When the reaction O-H* + Ru(EtCp)2 → O-Ru(EtCp)* + EtCpH (Ru(EtCp)2 = bis(ethylcyclopentadienyl)ruthenium) at a full inhibitor layer of benzotriazole (bound by benzotriazole + OH* → C6H4N3* + H2O; 2.1 per nm²) on a-SiO2 (4.1 OH/nm²) (1.45 nm² cell, gas at 10 Pa) is calculated with transition-state theory on rev-vdW-DF2//r²SCAN+rVV10 (remark: not checked against measurements; an unconfirmed saddle; one patch of a glass that a learned potential made; the separated products may be too high; the slab has a lower form; with estimated vibrations), the log10 of the net rate per site in s⁻¹ at 150 °C, ignoring competing reactions is -22.1, the log10 of the net rate per site in s⁻¹ at 250 °C, ignoring competing reactions is -18.5 and the log10 of the net rate per site in s⁻¹ at 350 °C, ignoring competing reactions is -16.0.
When the reaction N-H* + WCl5 → N-WCl4* + HCl at a full inhibitor layer of acetic acid (bound by AcOH + NH2* → C2H3O2* + NH3; 4.3 per nm²) on amorphous Si3N4 with surface densities of 4.3 NH2 and 4.3 NH per nm² (1.16 nm² cell, gas at 10 Pa) is calculated with transition-state theory on r²SCAN+rVV10 (remark: not checked against measurements; its edge-sharing tetrahedra may be unusually reactive; one patch of a glass that a learned potential made; the slab has a lower form; with estimated vibrations), the log10 of the net rate per site in s⁻¹ at 250 °C, ignoring competing reactions is -8.5, the log10 of the net rate per site in s⁻¹ at 400 °C, ignoring competing reactions is -7.1 and the log10 of the net rate per site in s⁻¹ at 550 °C, ignoring competing reactions is -6.1.